DFT results

At the PBEsol+D3(BJ) level, BeO (P42/mnm) (+2.4% biaxial strain in the (100) plane) shows an energy relative to the unstrained cell of 10.30 meV/atom and a mean in-plane stress, positive in tension of 9.732 GPa. At the MACE-MPA-0 (machine-learned potential) level, L12 ZrPt3 (Pm-3m) (-1.5% biaxial strain in the (001) plane) shows an energy relative to the unstrained cell of 8.290 meV/atom and a mean in-plane stress, positive in tension of -5.506 GPa. At the r²SCAN level, Al2AsSb (P-4m2) (-1.5% uniaxial strain along [110]) shows an energy relative to the unstrained cell of 1.258 meV/atom and a uniaxial stress, positive in tension of -1.012 GPa. According to GGA-PBEsol, monoclinic Ga2 Hg1 S2 Se2 (C2, No. 5) (shear strain of +4.5% between the [100] and [010] directions) has an energy relative to the unstrained cell of 4.425 meV/atom and a shear stress of 1.327 GPa. According to GAM, hexagonal Ga1 Hf2 N1 (P6_3/mmc, No. 194) (uniaxial [1-100] strain of +1.5%) has an energy relative to the unstrained cell of 2.654 meV/atom and a uniaxial stress, positive in tension of 3.705 GPa. According to MACE-MPA-0 (machine-learned potential), cubic Ca1 Co1 H6 Li1 (F-43m, No. 216) ((110)-plane biaxial strain: +1%) has an energy relative to the unstrained cell of 0.509 meV/atom and a mean in-plane stress, positive in tension of 0.921 GPa. According to rev-vdW-DF2, rutile stannic oxide (P4_2/mnm, No. 136) (shear strain of +3.6% between the [001] and [110] directions) has an energy relative to the unstrained cell of 4.437 meV/atom and a shear stress of 3.184 GPa. According to rVV10, monoclinic I2 Se2 Zr1 (C2/m, No. 12) ((001)-plane biaxial strain: +2%) has an energy relative to the unstrained cell of 5.124 meV/atom and a mean in-plane stress, positive in tension of 1.214 GPa.